crystal & symmetry & system & theory & remark & result \\
\hline
rhombohedral ScCsSe2 & R-3m, no. 166 & - & PET-OMat-S (machine-learned potential) & - & polycrystalline shear modulus in the Voigt-Reuss-Hill approximation 21.85 GPa; E_Hill 54.92 GPa; C11 66.44 GPa; C12 20.16 GPa; C13 21.95 GPa; C33 78.79 GPa \\
Sr4SSe3 & P4/mmm & - & SevenNet-0 (machine-learned potential) & - & polycrystalline shear modulus in the Voigt-Reuss-Hill approximation 22.97 GPa; E_Hill 58.48 GPa; C11 71.78 GPa; C12 35.55 GPa; C13 21.06 GPa; C33 87.16 GPa \\
cubic MoCr4Al & F-43m, no. 216 & - & PET-OMat-S (machine-learned potential) & - & polycrystalline shear modulus in the Voigt-Reuss-Hill approximation 91.31 GPa; E_Hill 241.1 GPa; C11 338.1 GPa; C12 166.3 GPa; C44 95.12 GPa; VRH Poisson's ratio 0.320 \\
monoclinic W16AgAu & C2/m, no. 12 & - & PET-MAD-S 1.6 (machine-learned potential) & - & polycrystalline shear modulus in the Voigt-Reuss-Hill approximation 97.92 GPa; E_Hill 258.3 GPa; VRH Poisson's ratio 0.319; polycrystalline P-wave velocity 4.452 km s⁻¹; transverse acoustic velocity vT in polycrystalline form 2.295 km s⁻¹; Debye characteristic temperature from elastic data 302.9 K \\
La4Ru3Cu & Pmm2 & - & PET-OMat-S (machine-learned potential) & - & polycrystalline shear modulus in the Voigt-Reuss-Hill approximation 17.08 GPa; E_Hill 47.01 GPa; VRH Poisson's ratio 0.376; polycrystalline P-wave velocity 3.279 km s⁻¹; transverse acoustic velocity vT in polycrystalline form 1.462 km s⁻¹; Debye characteristic temperature from elastic data 170.4 K \\
CdAl2O4 & P-42m & on the lattice of CdGa2O4 & r2SCAN & - & polycrystalline shear modulus in the Voigt-Reuss-Hill approximation 45.72 GPa; E_Hill 116.8 GPa; C11 125.8 GPa; C12 81.39 GPa; C13 56.06 GPa \\
tetragonal Mg2ZrTiPt4Bi4 & I-4, no. 82 & - & SevenNet-l3i5 (machine-learned potential) & - & polycrystalline shear modulus in the Voigt-Reuss-Hill approximation 20.76 GPa; E_Hill 58.06 GPa; C11 123.1 GPa; C12 79.63 GPa; C13 82.30 GPa; C33 122.3 GPa \\
tetragonal In4BP5 & I-4m2, no. 119 & - & GFN1-xTB (tight binding) & - & polycrystalline shear modulus in the Voigt-Reuss-Hill approximation 22.48 GPa; E_Hill 61.52 GPa; C11 109.7 GPa; C12 50.74 GPa; C13 66.98 GPa; C33 117.7 GPa \\
monoclinic WSnPt2S8 & C2/m, no. 12 & - & PET-OMat-S (machine-learned potential) & - & polycrystalline shear modulus in the Voigt-Reuss-Hill approximation 23.46 GPa; E_Hill 59.34 GPa; VRH Poisson's ratio 0.265; polycrystalline P-wave velocity 3.522 km s⁻¹; transverse acoustic velocity vT in polycrystalline form 1.993 km s⁻¹; Debye characteristic temperature from elastic data 234.7 K \\
tetragonal CsZn4Bi3 & P4/mmm, no. 123 & - & PET-OMat-S (machine-learned potential) & - & polycrystalline shear modulus in the Voigt-Reuss-Hill approximation 5.59 GPa; E_Hill 15.18 GPa; C11 35.02 GPa; C12 10.44 GPa; C13 14.44 GPa; C33 18.78 GPa \\
rhombohedral SrBiFeNbO6 & R3, no. 146 & - & PET-OMat-S (machine-learned potential) & doubtful: the cell is unstable against strain in DFT & polycrystalline shear modulus in the Voigt-Reuss-Hill approximation 36.69 GPa; E_Hill 95.97 GPa; C11 156.2 GPa; C12 88.15 GPa; C13 42.29 GPa; C33 115.7 GPa \\
C5H8Cl8Ta2O5 & P21/c & - & PET-OMat-S+D3(BJ) (machine-learned potential) & - & polycrystalline shear modulus in the Voigt-Reuss-Hill approximation 6.21 GPa; E_Hill 15.49 GPa; VRH Poisson's ratio 0.247 \\
orthorhombic K2PdSe2 & Cmc2_1, no. 36 & - & PBEsol & - & polycrystalline shear modulus in the Voigt-Reuss-Hill approximation 11.49 GPa; E_Hill 30.56 GPa; VRH Poisson's ratio 0.330; polycrystalline P-wave velocity 3.293 km s⁻¹; transverse acoustic velocity vT in polycrystalline form 1.659 km s⁻¹ \\
hexagonal Zr3Pt3Ge2Si & P-62m, no. 189 & - & PBEsol & - & polycrystalline shear modulus in the Voigt-Reuss-Hill approximation 83.05 GPa; E_Hill 217.5 GPa; C11 293.1 GPa; C12 142.3 GPa; C13 142.6 GPa; C33 274.6 GPa \\
hexagonal Nb6Sn2As & P-62m, no. 189 & - & PET-MAD-S 1.6 (machine-learned potential) & - & polycrystalline shear modulus in the Voigt-Reuss-Hill approximation 57.73 GPa; E_Hill 152.6 GPa; C11 220.1 GPa; C12 107.7 GPa; C13 114.4 GPa; C33 176.2 GPa \\
WCrCo & Imma & - & PET-OMat-S (machine-learned potential) & - & polycrystalline shear modulus in the Voigt-Reuss-Hill approximation 108.9 GPa; E_Hill 286.2 GPa; VRH Poisson's ratio 0.315; polycrystalline P-wave velocity 5.559 km s⁻¹; transverse acoustic velocity vT in polycrystalline form 2.891 km s⁻¹; Debye characteristic temperature from elastic data 414.7 K \\
monoclinic Ru7In3 & C2/m, no. 12 & - & PET-OMAD-S (machine-learned potential) & - & polycrystalline shear modulus in the Voigt-Reuss-Hill approximation 38.17 GPa; E_Hill 108.0 GPa; VRH Poisson's ratio 0.415; polycrystalline P-wave velocity 4.775 km s⁻¹; transverse acoustic velocity vT in polycrystalline form 1.822 km s⁻¹; Debye characteristic temperature from elastic data 248.4 K \\
NiPtCo6 & P4/nmm & - & SevenNet-0 (machine-learned potential) & - & polycrystalline shear modulus in the Voigt-Reuss-Hill approximation 60.24 GPa; E_Hill 163.9 GPa; C11 253.3 GPa; C12 186.5 GPa; C13 164.4 GPa; C33 231.9 GPa \\
trigonal BaGeV2O8 & P-3m1, no. 164 & - & CHGNet 0.3.0 (machine-learned potential) & - & polycrystalline shear modulus in the Voigt-Reuss-Hill approximation 23.03 GPa; E_Hill 61.23 GPa; C11 121.0 GPa; C12 57.62 GPa; C13 31.94 GPa; C33 77.39 GPa \\
orthorhombic Ir3WO8 & Immm, no. 71 & - & MACE-MPA-0 (machine-learned potential) & - & polycrystalline shear modulus in the Voigt-Reuss-Hill approximation 80.38 GPa; E_Hill 218.4 GPa; VRH Poisson's ratio 0.359; polycrystalline P-wave velocity 5.815 km s⁻¹; transverse acoustic velocity vT in polycrystalline form 2.730 km s⁻¹; Debye characteristic temperature from elastic data 406.5 K \\
orthorhombic C8H6I2N2 & Pca2_1, no. 29 & - & PET-MAD-S 1.6+D3(BJ) (machine-learned potential) & - & polycrystalline shear modulus in the Voigt-Reuss-Hill approximation 3.81 GPa; E_Hill 9.95 GPa; VRH Poisson's ratio 0.307 \\
orthorhombic Cr3GaN & Cmcm, no. 63 & at the lattice parameters of Ti3GaN & r2SCAN & doubtful & polycrystalline shear modulus in the Voigt-Reuss-Hill approximation 71.98 GPa; E_Hill 166.8 GPa; VRH Poisson's ratio 0.158; polycrystalline P-wave velocity 5.492 km s⁻¹; transverse acoustic velocity vT in polycrystalline form 3.499 km s⁻¹; Debye characteristic temperature from elastic data 480.4 K \\
tetragonal Hf3ScP2 & P-4m2, no. 115 & - & PET-OMat-S (machine-learned potential) & - & polycrystalline shear modulus in the Voigt-Reuss-Hill approximation 70.69 GPa; E_Hill 180.4 GPa; C11 196.4 GPa; C12 104.5 GPa; C13 84.26 GPa; C33 278.5 GPa \\
monoclinic CoPd5 & C2/m, no. 12 & - & MACE-MPA-0 (machine-learned potential) & - & polycrystalline shear modulus in the Voigt-Reuss-Hill approximation 55.83 GPa; E_Hill 149.5 GPa; VRH Poisson's ratio 0.339; polycrystalline P-wave velocity 4.561 km s⁻¹; transverse acoustic velocity vT in polycrystalline form 2.253 km s⁻¹; Debye characteristic temperature from elastic data 306.2 K \\